formula	symmetry	case	theory	remark	result	measured
OsSbSe	P2_1/c, monoclinic	Cl_Se center	r2SCAN with HSE06 band edges	-	luminescence band width at room temperature for capture of a hole by the defect with charge 0 0.25 eV	-
YbNi4Cd (111) surface	F-43m, cubic	Cd-terminated, with Ni beneath	r²SCAN	-	vacuum work function 4.4 eV	-
α-quartz silica (01-11) surface	-	O-terminated, with Si beneath, from the bulk band edges	r²SCAN	-	IP 8.3 eV	SiO2 (amorphous): ionisation energy = 9.4 eV
MgZn3S4 (001) surface	Pm, monoclinic	ZnS-terminated, with ZnS and MgS beneath, from the bulk band edges	r²SCAN	-	electron affinity χ 3.5 eV	-
Sr2Pt4Ga3Al (001) surface	P-4m2, tetragonal	Ga-terminated, with 2 Pt beneath	r²SCAN	-	vacuum work function 4.6 eV	-
germanium diselenide (100) surface	Ibam, orthorhombic	Se-terminated, with Ge beneath, from the bulk band edges	HSE	-	IP 6.3 eV	-
infinite-layer CaCuO2 (100) surface	-	CaO-terminated, with CuO beneath, from the bulk band edges	r²SCAN	-	IP 3.4 eV	-
beta-silicon nitride	-	V_Si–C_Si pair	HSE	C_Si–v_Si(+2) can rearrange into a lower defect; the host may rearrange around C_Si–v_Si(+2); C_Si–v_Si can rearrange into a lower defect	M_tot (q = +2) 2 Bohr magnetons	-
Sr2In2O5	C2/m, monoclinic	Sn_In center, in the growth that favours it most	r2SCAN with HSE06 band edges	-	formation energy with the Fermi level at midgap -0.63 eV	-
MgCd3Se4	P-43m	Se on Cd's site	r2SCAN+rVV10 with HSE06 band edges	-	zero-phonon line for electron capture in charge state +1 1.39 eV; relaxation energy for electron capture in charge state +1 0.60 eV; average phonon energy for electron capture in charge state +1 20 meV; classical electron capture barrier for charge state +1 0.26 eV; photoluminescence peak energy for radiative recombination of a conduction-band electron with the defect in charge state +1 0.79 eV; photoluminescence linewidth at room temperature for recombination of a conduction-band electron with the defect in charge state +1 0.42 eV	-
Ga3AlP4	P-43m	Al migration by the vacancy mechanism, charge: 3, path: the easiest	r2SCAN on a learned potential's paths	-	migration barrier via the ion's own sites only 3.65 eV	-
MgZr3N4 (101) surface	I4/mmm, tetragonal	MgN-terminated, with ZrN beneath and, on the other side, ZrN-terminated, with ZrN and ZrN beneath	r²SCAN	-	surface energy averaged over both terminations 2.15 J m-2; mean surface stress (f_xx + f_yy)/2 (tension positive) 0.1 N/m	-
YIr2Si2	P4/nmm	neutral Si vacancy, site 2b at 0.75 0.25 0.5, Si-rich	r²SCAN	-	formation enthalpy 1.5 eV	-
Cu5V2O10	P21/c	-	r²SCAN	-	net magnetic moment μ 0.1 μB per atom	-
BaV2TeO8	P2_1/c, monoclinic	Te_Ba center	r2SCAN with HSE06 band edges	From another starting structure this defect rearranged the whole cell, so a lower form exists, its energies are upper limits, and its levels may be wrong	luminescence band width at room temperature for capture of a hole by the defect with charge +1 0.63 eV	-
Sc2O3	Ia-3	B migration by the interstitial mechanism, bixbyite, charge +3	r²SCAN	-	E_m (3D) 2.23 eV	-